Computed values

formula & theory & remark & segregation energy from the energetically most favorable site in bulk rhodium (negative if exothermic) [eV] \\
\hline
diffusion of Re along the fcc Rh Σ5 (310)[001] symmetric tilt GB & r2SCAN & this method missed its lab check; not relaxed in its magnetic state & -0.20 \\